An In atom (neighbours O at 2.08, 2.10, 2.10, 2.16, 2.22 and 2.48 Å; nearest metal In at 3.20 Å) in In-Ga-Zn oxide (amorphous, 1:2:1 metal atomic ratio) (quenched, defect-free, sample ID 4) was studied in HSE06 ΔSCF on r2SCAN geometries (remark: not checked against measurements; a learned potential made the glass), where its In 3d XPS binding energy shift vs. the mean over In atoms in the defect-free film equals -0.31 eV.
Within LAK ΔSCF on r2SCAN geometries, an In atom (with a share of the trapped electrons; neighbours O at 2.13, 2.15, 2.19 and 2.31 Å; nearest metal Zn at 2.72 Å; 4.12 Å from the defect) at interstitial H (charge -1; as a hydroxyl; nearest metals Zn at 2.5 Å, In at 2.6 Å, Zn at 2.6 Å, Zn at 2.9 Å and Zn at 3.0 Å) in amorphous In-Ga-Zn oxide (In:Ga:Zn = 1:1:2) (remark: not checked against measurements; a learned potential made the glass; it may ionize in a larger cell; metals trap two of the electrons, and in HSE06 such forms are almost never as stable as charge +1; includes a lasting rearrangement of the glass; without the cell's charged background, about 0.2 eV higher per unit of positive charge) is found to have an In 3d XPS binding energy shift vs. the mean over In atoms in the defect-free film of -0.68 eV.
Within LAK ΔSCF on r2SCAN geometries, an In atom (with a share of the trapped electrons; neighbours O at 2.17, 2.18, 2.19, 2.49 and 2.53 Å; nearest metal Zn at 2.98 Å; 1.95 Å from the defect) at an O vacancy (charge 0; the missing O was bonded to 2 In and 2 Zn; nearest metals Zn at 1.6 Å, In at 2.0 Å, Zn at 2.1 Å, In at 2.3 Å and Zn at 3.4 Å) in amorphous In-Zn mixed oxide with a molar In-to-Zn ratio of 1:1 (remark: not checked against measurements; a learned potential made the glass; it may ionize in a larger cell) is found to have an In 3d XPS binding energy shift vs. the mean over In atoms in the defect-free film of -0.07 eV.
An In atom (with a share of the trapped electrons; neighbours O at 2.09, 2.13, 2.21 and 2.22 Å; nearest metal In at 2.84 Å; 2.54 Å from the defect) at interstitial H (charge -1; as a hydroxyl; nearest metals Ga at 2.4 Å, In at 2.5 Å, In at 2.6 Å, Zn at 2.7 Å and In at 3.0 Å) in amorphous In-Ga-Zn oxide (In:Ga:Zn = 2:1:1) was studied in r2SCAN ΔSCF (remark: not checked against measurements; a learned potential made the glass; it may ionize in a larger cell; metals trap two of the electrons, and in HSE06 such forms are almost never as stable as charge +1; without the cell's charged background, about 0.2 eV higher per unit of positive charge), where its In 3d XPS binding energy shift vs. the mean over In atoms in the defect-free film equals -0.12 eV.
An In atom (with a share of the trapped electrons; neighbours O at 2.16, 2.17, 2.35 and 2.48 Å; nearest metal Zn at 2.57 Å; 2.58 Å from the defect) at interstitial H (charge -1; as a hydroxyl; nearest metals In at 2.6 Å, Ga at 2.6 Å, Ga at 2.8 Å, In at 2.8 Å and In at 3.1 Å) in amorphous In-Ga-Zn oxide (In:Ga:Zn = 10:1:1) was studied in HSE06 ΔSCF on r2SCAN geometries (remark: not checked against measurements; a learned potential made the glass; it may ionize in a larger cell; metals trap two of the electrons, and in HSE06 such forms are almost never as stable as charge +1; includes a lasting rearrangement of the glass; without the cell's charged background, about 0.2 eV higher per unit of positive charge), where its In 3d XPS binding energy shift vs. the mean over In atoms in the defect-free film equals -0.13 eV.
Within HSE06 ΔSCF on r2SCAN geometries, an In atom (with a share of the trapped electrons; neighbours O at 2.18, 2.23, 2.28 and 2.38 Å; nearest metal Zn at 2.57 Å; 1.72 Å from the defect) at an O vacancy holding one H (charge -1; as H on metal; the missing O was bonded to 3 In and 1 Zn; nearest metals In at 1.7 Å, Zn at 2.0 Å, In at 2.5 Å, In at 2.7 Å and In at 2.8 Å) in low-density non-crystalline InGaZnO4 (mass density 5.53 g/cm³) (remark: not checked against measurements; a learned potential made the glass; it may ionize in a larger cell; metals trap two of the electrons, and in HSE06 such forms are almost never as stable as charge +1; without the cell's charged background, about 0.2 eV higher per unit of positive charge) is found to have an In 3d XPS binding energy shift vs. the mean over In atoms in the defect-free film of -0.72 eV.
Within r2SCAN ΔSCF, a metal with a share of the trapped electrons at an O vacancy (charge 0) in amorphous In-Ga mixed oxide with a molar In-to-Ga ratio of 1:5 (remark: not checked against measurements; a learned potential made the glass) is found to have an average In 3d binding energy shift for 4 sites occupied by In, with respect to the In average in the defect-free film of -0.40 eV, a minimum In 3d core-level binding-energy shift over 4 In sites (relative to the In mean in the defect-free film) of -0.68 eV, an In 3d core-level binding energy shift relative to the In average in the defect-free film (maximum over 4 sites where the atom is In) of -0.05 eV and a 1σ spread of the In 3d core-level binding-energy shift over 4 sites where that atom is In of 0.26 eV.
Within LAK ΔSCF on r2SCAN geometries, an In atom (neighbours O at 2.06, 2.08, 2.08, 2.19 and 2.52 Å; nearest metal In at 3.01 Å; 2.3 Å from the defect) at an O vacancy (charge +2; the missing O was bonded to 1 In and 3 Zn; nearest metals Zn at 2.2 Å, In at 2.3 Å, Zn at 2.5 Å, Zn at 2.5 Å and Zn at 3.4 Å) in In-Ga-Zn oxide (amorphous, 3:1:2 metal atomic ratio) (remark: not checked against measurements; a learned potential made the glass; without the cell's charged background, about 0.2 eV higher per unit of positive charge) is found to have an In 3d XPS binding energy shift vs. the mean over In atoms in the defect-free film of 0.75 eV.